Calculated properties

compound  method  remark  thermochemical threshold energy at 0 K [eV]
gas-phase dissociative electron attachment e⁻ + WCp(NO) → WCp + NO⁻  PBE0-D3(BJ)//ωB97X-D3(BJ)  not checked against measurements; a ground state's spin is unsure; a structure keeps a stray imaginary mode  3.73
dissociative electron ionisation of isolated AlCl2(NSi2H6) (products: AlCl2, rearranged NSi2H6⁺, 2 e⁻)  PBE0-D3(BJ)//ωB97X-D3(BJ)  not checked against measurements  10.44
F-loss channel forming PH⁻ in DEA to gaseous PHF  PBE0-D3(BJ)//ωB97X-D3(BJ)  not checked against measurements  3.65
gas-phase ion-pair formation e⁻ + GeHEt → GeH⁻ + C2H5⁺ + e⁻  CCSD(T)//ωB97X-D3(BJ)  not checked against measurements  9.48
Br⁺ fragment ion production via e⁻ + TaCl3Br2 → TaCl3Br + Br⁺ + 2e⁻ in the gas phase  r2SCAN-D4//ωB97X-D3(BJ)  not checked against measurements  14.90
H⁻ + RuO2⁺ ion-pair channel of gas-phase RuO2H under electron impact  PBE0-D3(BJ)//ωB97X-D3(BJ)  not checked against measurements  11.92
the gas-phase dissociative electron attachment e⁻ + SiEt(NMe2) → SiEt⁻ + NMe2  PBE0-D3(BJ)//ωB97X-D3(BJ)  not checked against measurements  2.88
gas-phase dissociative ionization e⁻ + BBr3(SMe2) → BBr3 + Me2S⁺ + 2 e⁻  r2SCAN-D4//ωB97X-D3(BJ)  not checked against measurements  9.20
gas-phase reaction e + WF4(NH2) → NH2⁺ + WF4 + 2e  r2SCAN-D4//ωB97X-D3(BJ)  not checked against measurements  14.76
the gas-phase ion-pair formation e⁻ + Hf(O)H2 → Hf(O)H⁺ (rearranged) + H⁻ + e⁻  B2GP-PLYP-D3(BJ)//ωB97X-D3(BJ)  not checked against measurements  9.88
Br⁻ + MoCl4⁺ ion-pair channel of gas-phase MoCl4Br under electron impact  B2GP-PLYP-D3(BJ)//ωB97X-D3(BJ)  not checked against measurements  6.88
ionizing electron–molecule collision e + Zr(SH) → SH + Zr⁺ + 2e in the gas phase  r2SCAN-D4//ωB97X-D3(BJ)  not checked against measurements; a ground state's spin is unsure; an atom's spin-orbit lowering may be too small; the neutral has a lower form  10.24
the gas-phase dissociative ionization e⁻ + Fe(PF3) → Fe⁺ + PF3 + 2 e⁻  r2SCAN-D4//ωB97X-D3(BJ)  not checked against measurements; a ground state's spin is unsure  8.53
dissociative attachment process e + TiCl3 → Cl⁻ + TiCl2 in the gas phase  ωB97M-V//ωB97X-D3(BJ)  not checked against measurements  0.80
gas-phase dissociative electron attachment e⁻ + BMe2(CH2tBu) → BMe2⁻ + CH2tBu  B2GP-PLYP-D3(BJ)//ωB97X-D3(BJ)  not checked against measurements  4.20
dissociative electron attachment to gas-phase Ir(SiH3)(CO)3 producing Ir(CO)3⁻ and SiH3  CCSD(T)//ωB97X-D3(BJ)  not checked against measurements  0.59